Computed values

Task: estimate the DFT (r2SCAN) result for an O atom (bonded to 2 In, 1 Ga and 1 Zn; 2.71 Å from the defect) at an O vacancy (charge 0; the missing O was bonded to 2 Ga and 1 Zn; nearest metals Ga at 2.1 Å, Ga at 2.4 Å, Zn at 2.6 Å, In at 3.6 Å and In at 3.6 Å) in low-density a-InGaZnO4 (ρ = 4.75 g/cm³) (remark: not checked against measurements; a learned potential made the glass; with the core hole its sign may differ).
Answer: O 1s BE shift (initial state only) vs. mean O BE of the defect-free film 0.62 eV and change in the atom's initial-state O 1s binding energy on introducing the defect 0.23 eV